Computed values

Formula & Symmetry & Functional & Least vertical distance from the electrons' band to the next, near its edge, in HSE06, up to 5 eV [eV] \\
\hline
tetragonal Ag₂CdO₄ & I4₁/amd, no. 141 & DFT-HSE06 & 0.00 \\